| formula | symmetry | theory | lowest optical-branch frequency at the BZ center (negative for an imaginary mode) [cm-1] |
|---|---|---|---|
| tetragonal In₃GaS₄ | I4̄2m | PET-MAD-S 1.6 (machine-learned potential) | -44.90 |